Computed values

r2SCAN meta-GGA run on tetragonal Mg3Ag13 [P4mm, no. 99] finished: absorption cross section per unit volume of a small sphere in water from 400 to 700 nm = 34 μm²/μm³, absorption cross section per unit volume of a small sphere in water from 700 to 1350 nm = 0.59 μm²/μm³
r2SCAN meta-GGA run on Mg2Rh3Sn [Cmmm] finished: absorption cross section per unit volume of a small sphere in water from 400 to 700 nm = 19 μm²/μm³, absorption cross section per unit volume of a small sphere in water from 700 to 1350 nm = 5.9 μm²/μm³
r2SCAN meta-GGA run on tetragonal YSc2Al [P4/mmm, no. 123] finished: absorption cross section per unit volume of a small sphere in water from 400 to 700 nm = 24 μm²/μm³, absorption cross section per unit volume of a small sphere in water from 700 to 1350 nm = 4.5 μm²/μm³
r2SCAN meta-GGA run on Au5Zn3 [Immm] finished: absorption cross section per unit volume of a small sphere in water from 400 to 700 nm = 24 μm²/μm³, absorption cross section per unit volume of a small sphere in water from 700 to 1350 nm = 1.3 μm²/μm³
r2SCAN meta-GGA run on tetragonal HfCuSiAs [P4/nmm, no. 129] finished: absorption cross section per unit volume of a small sphere in water from 400 to 700 nm = 11 μm²/μm³, absorption cross section per unit volume of a small sphere in water from 700 to 1350 nm = 5.4 μm²/μm³
r2SCAN meta-GGA run on hexagonal LaAuGe [P-6m2, no. 187] finished: absorption cross section per unit volume of a small sphere in water from 400 to 700 nm = 16 μm²/μm³, absorption cross section per unit volume of a small sphere in water from 700 to 1350 nm = 6.4 μm²/μm³
r2SCAN+rVV10 run on hexagonal Ba2RhCu [P63/mmc, no. 194] finished: absorption cross section per unit volume of a small sphere in water from 400 to 700 nm = 20 μm²/μm³, absorption cross section per unit volume of a small sphere in water from 700 to 1350 nm = 9.6 μm²/μm³
r2SCAN meta-GGA run on orthorhombic Zr6C4Sb [Cmcm, no. 63] finished: absorption cross section per unit volume of a small sphere in water from 400 to 700 nm = 13 μm²/μm³, absorption cross section per unit volume of a small sphere in water from 700 to 1350 nm = 6.6 μm²/μm³
r2SCAN meta-GGA run on orthorhombic Pd6Cu2Au [Fmmm, no. 69] finished: absorption cross section per unit volume of a small sphere in water from 400 to 700 nm = 19 μm²/μm³, absorption cross section per unit volume of a small sphere in water from 700 to 1350 nm = 3.7 μm²/μm³
r2SCAN meta-GGA run on trigonal BaScPd2Ga2 [P-3m1, no. 164] finished: absorption cross section per unit volume of a small sphere in water from 400 to 700 nm = 26 μm²/μm³, absorption cross section per unit volume of a small sphere in water from 700 to 1350 nm = 5.4 μm²/μm³
r2SCAN meta-GGA run on monoclinic Ir3Te2Se4 [C2/m, no. 12] finished: absorption cross section per unit volume of a small sphere in water from 400 to 700 nm = 8.4 μm²/μm³, absorption cross section per unit volume of a small sphere in water from 700 to 1350 nm = 3.1 μm²/μm³
r2SCAN meta-GGA run on monoclinic La2CuS4 [P21/m, no. 11] finished: absorption cross section per unit volume of a small sphere in water from 400 to 700 nm = 7.5 μm²/μm³, absorption cross section per unit volume of a small sphere in water from 700 to 1350 nm = 9.2 μm²/μm³